Computed values

Tl2Se (P-3m1), on the lattice of In2Se by PBEsol+SOC => density of states N(E) averaged over approximately EF ± 0.2 eV 0.223 states/eV per atom